{"formula": "oxygen vacancy (V_O) close to the interface between amorphous SiO2 and amorphous InGaZnO4", "case": "2.2 Å into the amorphous InGaZnO4 from interface 2, total charge +2, reaction: H in the O vacancy + H on a nearby anion → the vacancy + H2", "xc": "r2SCAN + harmonic transition-state theory", "remark": "one path at one site in one model; the reactants have a lower arrangement; only H's modes are counted; no tunnelling; not checked against measurements", "kinetic isotope effect on the forward rate, hydrogen over deuterium (at 125 °C)": 2.2, "kinetic isotope effect on the forward rate, hydrogen over deuterium (at 400 °C)": 1.7}
{"formula": "Si3≡C• dangling bond near the SiO2/4H-SiC(1-100) interface", "case": "0.2 Å into the 4H-SiC from interface 1, total charge 0, reaction: C• + H2 → C-H + H", "xc": "r2SCAN + harmonic transition-state theory", "remark": "one path at one site in one model; only H's modes are counted; no tunnelling; the same calculation in HSE06 missed its lab check", "kinetic isotope effect on the forward rate, hydrogen over deuterium (at 125 °C)": 4.1, "kinetic isotope effect on the forward rate, hydrogen over deuterium (at 400 °C)": 2.8, "kinetic isotope effect on the reverse rate, hydrogen over deuterium (at 125 °C)": 2.7, "kinetic isotope effect on the reverse rate, hydrogen over deuterium (at 400 °C)": 2.0}
{"formula": "an O vacancy near the interface of amorphous Al2O3 on amorphous InGa3Zn2O8", "case": "2.6 Å into the amorphous InGa3Zn2O8 from interface 1, total charge +2, reaction: H in the O vacancy + H on a nearby anion → the vacancy + H2", "xc": "r2SCAN + harmonic transition-state theory", "remark": "one path at one site in one model; may include a change elsewhere in the stack; only H's modes are counted; no tunnelling; not checked against measurements", "kinetic isotope effect on the forward rate, hydrogen over deuterium (at 125 °C)": 3.6, "kinetic isotope effect on the forward rate, hydrogen over deuterium (at 400 °C)": 2.3, "kinetic isotope effect on the reverse rate, hydrogen over deuterium (at 125 °C)": 2.2, "kinetic isotope effect on the reverse rate, hydrogen over deuterium (at 400 °C)": 2.0}
{"formula": "Ge DB backed by three Ge atoms near the Ge(001)/GeO2 interface", "case": "1.5 Å into the Ge from interface 2, total charge +1, reaction: Ge-H + H in a bond of the channel → bare Ge + H2", "xc": "r2SCAN + harmonic transition-state theory", "remark": "one path at one site in one model; an end point may not be fully relaxed; more than one step, with one saddle converged; only H's modes are counted; no tunnelling; not checked against measurements", "kinetic isotope effect on the forward rate, hydrogen over deuterium (at 125 °C)": 2.9, "kinetic isotope effect on the forward rate, hydrogen over deuterium (at 400 °C)": 2.0}
{"formula": "oxygen vacancy (V_O) close to the interface between amorphous HfO2 and amorphous In2O3", "case": "2.4 Å into the amorphous In2O3 from interface 1, total charge +2, reaction: H in the O vacancy + H on a nearby anion → the vacancy + H2", "xc": "r2SCAN + harmonic transition-state theory", "remark": "one path at one site in one model; may include a change elsewhere in the stack; the reactants have a lower arrangement; only H's modes are counted, with one too many at the saddle; no tunnelling; not checked against measurements", "kinetic isotope effect on the forward rate, hydrogen over deuterium (at 125 °C)": 1.2, "kinetic isotope effect on the forward rate, hydrogen over deuterium (at 400 °C)": 1.0}
{"formula": "SiO2 on Si0.75Ge0.25(001) strained to Si", "case": "Si dangling bond (backed by two Si and one Ge, a centre of the Pb family) near the interface, 0.9 Å into the Si0.75Ge0.25 from interface 1, total charge 0, reaction: Si-H + H2O → Si-OH + H2", "xc": "r2SCAN + harmonic transition-state theory", "remark": "one path at one site in one model; an end point may not be fully relaxed; the reactants have a lower arrangement; only H's modes are counted; no tunnelling; not checked against measurements", "kinetic isotope effect on the forward rate, hydrogen over deuterium (at 125 °C)": 4.5, "kinetic isotope effect on the forward rate, hydrogen over deuterium (at 400 °C)": 2.6}
{"formula": "trivalent silicon defect bonded to three Si atoms near the interface of HfO2/SiO2 on Si(001)", "case": "0.6 Å into the Si from interface 4, the lower (001) face of Si against SiO2, total charge 0, reaction: Si• + H2 → Si-H + H", "xc": "r2SCAN + harmonic transition-state theory", "remark": "one path at one site in one model; the released atom ends up bonded, not free; an end point may not be fully relaxed; more than one step, with one saddle converged; only H's modes are counted; no tunnelling; the same calculation in HSE06 missed its lab check", "kinetic isotope effect on the forward rate, hydrogen over deuterium (at 125 °C)": 4.8, "kinetic isotope effect on the forward rate, hydrogen over deuterium (at 400 °C)": 2.8}
{"formula": "an N vacancy near the interface of Si3N4 on the polar faces of GaN", "case": "3.3 Å into the GaN from interface 2, the N face, (000-1), of GaN against Si3N4, total charge +2, reaction: H in the N vacancy → the vacancy + H on a nearby anion", "xc": "r2SCAN + harmonic transition-state theory", "remark": "one path at one site in one model; a higher saddle may be missing; more than one step, with one saddle converged; only H's modes are counted; no tunnelling; not checked against measurements", "kinetic isotope effect on the forward rate, hydrogen over deuterium (at 125 °C)": 0.4, "kinetic isotope effect on the forward rate, hydrogen over deuterium (at 400 °C)": 0.7, "kinetic isotope effect on the reverse rate, hydrogen over deuterium (at 125 °C)": 1.4, "kinetic isotope effect on the reverse rate, hydrogen over deuterium (at 400 °C)": 1.4}
{"formula": "near-interface O dangling bond back-bonded to two Hf for amorphous HfO2 on monolayer WS2", "case": "1.1 Å into the amorphous HfO2 from interface 2, total charge 0, reaction: O-H + H′2 → O-H′ + HH′", "xc": "r2SCAN+rVV10 + harmonic transition-state theory", "remark": "one path at one site in one model; only H's modes are counted; no tunnelling; not checked against measurements", "kinetic isotope effect on the forward rate, hydrogen over deuterium (at 125 °C)": 3.2, "kinetic isotope effect on the forward rate, hydrogen over deuterium (at 400 °C)": 2.4, "kinetic isotope effect on the reverse rate, hydrogen over deuterium (at 125 °C)": 3.2, "kinetic isotope effect on the reverse rate, hydrogen over deuterium (at 400 °C)": 2.4}
{"formula": "regular network In-O bond near the interface of a-InGaZn4O7 with an a-Al2O3 overlayer", "case": "2.0 Å into the amorphous InGaZn4O7 from interface 2, total charge 0, reaction: In-O + H2O → In-OH + H-O", "xc": "r2SCAN + harmonic transition-state theory", "remark": "one path at one site in one model; more than one step, with one saddle converged; only H's modes are counted, with one too many at the saddle; no tunnelling; not checked against measurements", "kinetic isotope effect on the forward rate, hydrogen over deuterium (at 125 °C)": 0.9, "kinetic isotope effect on the forward rate, hydrogen over deuterium (at 400 °C)": 0.9, "kinetic isotope effect on the reverse rate, hydrogen over deuterium (at 125 °C)": 1.0, "kinetic isotope effect on the reverse rate, hydrogen over deuterium (at 400 °C)": 1.0}
{"formula": "V_O near the interfaces of SiO2 on polar-terminated GaN", "case": "6.1 Å into the amorphous SiO2 from interface 1, the Ga face, (0001), of GaN against SiO2, total charge 0, reaction: Si-Si + H2O → Si-OH + H-Si", "xc": "r2SCAN + harmonic transition-state theory", "remark": "one path at one site in one model; may include a change elsewhere in the stack; only H's modes are counted, with one too many at the saddle; no tunnelling; not checked against measurements", "kinetic isotope effect on the forward rate, hydrogen over deuterium (at 125 °C)": 1.5, "kinetic isotope effect on the forward rate, hydrogen over deuterium (at 400 °C)": 1.2, "kinetic isotope effect on the reverse rate, hydrogen over deuterium (at 125 °C)": 0.7, "kinetic isotope effect on the reverse rate, hydrogen over deuterium (at 400 °C)": 0.8}
{"formula": "trivalent silicon defect (neighbors: 2 Ge + 1 Si) near the interface of Si-lattice-matched strained Si0.75Ge0.25(001) with a HfO2-on-SiO2 dielectric", "case": "0.6 Å into the Si0.75Ge0.25 from interface 4, the lower (001) face of Si0.75Ge0.25 against SiO2, total charge +1, reaction: Si-H + H on an anion → bare Si + H2", "xc": "r2SCAN + harmonic transition-state theory", "remark": "one path at one site in one model; only H's modes are counted; no tunnelling; the same calculation in HSE06 missed its lab check", "kinetic isotope effect on the forward rate, hydrogen over deuterium (at 125 °C)": 4.4, "kinetic isotope effect on the forward rate, hydrogen over deuterium (at 400 °C)": 2.6, "kinetic isotope effect on the reverse rate, hydrogen over deuterium (at 125 °C)": 2.0, "kinetic isotope effect on the reverse rate, hydrogen over deuterium (at 400 °C)": 2.0}
{"formula": "O vacancy in the interfacial region of orthorhombic Hf0.5Zr0.5O2(100) on amorphous SiO2", "case": "0.7 Å into the orthorhombic Hf0.5Zr0.5O2 from interface 1, total charge +1, reaction: H in the O vacancy → the vacancy + H on a nearby anion", "xc": "r2SCAN + harmonic transition-state theory", "remark": "one path at one site in one model; only H's modes are counted; no tunnelling; not checked against measurements", "kinetic isotope effect on the forward rate, hydrogen over deuterium (at 125 °C)": 0.9, "kinetic isotope effect on the forward rate, hydrogen over deuterium (at 400 °C)": 1.1, "kinetic isotope effect on the reverse rate, hydrogen over deuterium (at 125 °C)": 2.2, "kinetic isotope effect on the reverse rate, hydrogen over deuterium (at 400 °C)": 1.8}
{"formula": "oxygen vacancy (V_O) close to the interface between amorphous HfO2 and amorphous InGa3Zn2O8", "case": "2.0 Å into the amorphous HfO2 from interface 2, total charge +1, reaction: H in the O vacancy → the vacancy + H on a nearby anion", "xc": "r2SCAN + harmonic transition-state theory", "remark": "one path at one site in one model; may include a change elsewhere in the stack; only H's modes are counted; no tunnelling; not checked against measurements", "kinetic isotope effect on the forward rate, hydrogen over deuterium (at 125 °C)": 1.9, "kinetic isotope effect on the forward rate, hydrogen over deuterium (at 400 °C)": 1.6}
{"formula": "an O vacancy near the interface of amorphous Al2O3 on amorphous In3GaZn2O8", "case": "2.1 Å into the amorphous Al2O3 from interface 2, total charge +1, reaction: H in the O vacancy → the vacancy + H on a nearby anion", "xc": "r2SCAN + harmonic transition-state theory", "remark": "one path at one site in one model; only H's modes are counted, with one too many at the saddle; no tunnelling; not checked against measurements", "kinetic isotope effect on the forward rate, hydrogen over deuterium (at 125 °C)": 0.8, "kinetic isotope effect on the forward rate, hydrogen over deuterium (at 400 °C)": 0.9}
{"formula": "germanium dangling bond with two Si back-bonds and one Ge back-bond near the SiO2/Si0.5Ge0.5(001) interface, Si0.5Ge0.5 relaxed", "case": "0.5 Å into the Si0.5Ge0.5 from interface 2, total charge 0, reaction: Ge• + H2 → Ge-H + H", "xc": "r2SCAN + harmonic transition-state theory", "remark": "one path at one site in one model; the released atom ends up bonded, not free; more than one step, with one saddle converged; only H's modes are counted; no tunnelling; the same calculation in HSE06 missed its lab check", "kinetic isotope effect on the forward rate, hydrogen over deuterium (at 125 °C)": 3.9, "kinetic isotope effect on the forward rate, hydrogen over deuterium (at 400 °C)": 2.6}
{"formula": "an O vacancy near the interface of amorphous Al2O3 on ZnO(11-20)", "case": "2.1 Å into the amorphous Al2O3 from interface 1, total charge +1, reaction: H in the O vacancy → the vacancy + H on a nearby anion", "xc": "r2SCAN + harmonic transition-state theory", "remark": "one path at one site in one model; only H's modes are counted; no tunnelling; not checked against measurements", "kinetic isotope effect on the forward rate, hydrogen over deuterium (at 125 °C)": 2.0, "kinetic isotope effect on the forward rate, hydrogen over deuterium (at 400 °C)": 1.6}
{"formula": "N dangling bond bonded to three Ga in the Al2O3/GaN(0001) interfacial region", "case": "1.1 Å into the GaN from interface 2, the N face, (000-1), of GaN against Al2O3, total charge 0, reaction: N-H → bare N + H on a nearby anion", "xc": "r2SCAN + harmonic transition-state theory", "remark": "one path at one site in one model; only H's modes are counted, with one too many at the saddle; no tunnelling; not checked against measurements", "kinetic isotope effect on the forward rate, hydrogen over deuterium (at 125 °C)": 2.6, "kinetic isotope effect on the forward rate, hydrogen over deuterium (at 400 °C)": 1.7}
{"formula": "SiO2 on Si(110)", "case": "Si dangling bond (backed by three Si, a centre of the Pb family) near the interface, 0.9 Å into the Si from interface 1, total charge 0, reaction: Si• + H2 → Si-H + H", "xc": "r2SCAN + harmonic transition-state theory", "remark": "one path at one site in one model; the released atom ends up bonded, not free; only H's modes are counted; no tunnelling; the same calculation in HSE06 missed its lab check", "kinetic isotope effect on the forward rate, hydrogen over deuterium (at 125 °C)": 4.2, "kinetic isotope effect on the forward rate, hydrogen over deuterium (at 400 °C)": 2.7, "kinetic isotope effect on the reverse rate, hydrogen over deuterium (at 125 °C)": 3.6, "kinetic isotope effect on the reverse rate, hydrogen over deuterium (at 400 °C)": 2.1}
{"formula": "oxygen vacancy near the a-SiO2/β-Ga2O3(-201) interface", "case": "1.0 Å into the β-Ga2O3 from interface 1, total charge 0, reaction: the O vacancy + H2 → 2 H on its cations", "xc": "r2SCAN + harmonic transition-state theory", "remark": "one path at one site in one model; only H's modes are counted; no tunnelling; not checked against measurements", "kinetic isotope effect on the forward rate, hydrogen over deuterium (at 125 °C)": 2.4, "kinetic isotope effect on the forward rate, hydrogen over deuterium (at 400 °C)": 2.2, "kinetic isotope effect on the reverse rate, hydrogen over deuterium (at 125 °C)": 1.9, "kinetic isotope effect on the reverse rate, hydrogen over deuterium (at 400 °C)": 1.6}